DFT results

Li6Be3SiGe2 [Imm2] by HSE06 => enthalpy of mixing ΔH_mix from the F-43m end members Li₂BeSi and Li₂BeGe 0.039 meV atom⁻¹